Formula & Space group & Functional & E$_{form}$ [eV atom⁻¹] \\
\hline
monoclinic Sn$_3$In$_7$ & C2/m, No. 12 & r2SCAN meta-GGA & 0.06 \\
monoclinic Sn$_2$Zn$_2$Ag$_7$ & Cm, No. 8 & r2SCAN meta-GGA & 0.06 \\